Simulation summary

Formula & Symmetry & Theory & Remark & Enthalpy of mixing ΔH_mix from the I4/mmm end members SrGa₄ and SrMg₄ [meV per atom] \\
\hline
SrMg3Ga & Cmcm & HSE12s & doubtful: the cell and its end members may not have kept one structure & -58.13 \\